Calculated properties

At the r2SCAN+rVV10 level, a surface Al atom (bonded to 3 N; 2.8 Å below the adsorbate-free surface's top heavy atom) beside intact adsorbed BF3 on bare AlN (10-10) substrate (θ = 1.08 nm⁻²) (remark: at best metastable, as a reacted form is lower; a bond of the surface opens) shows a bond distance R(Al–N) of 1.82 Å.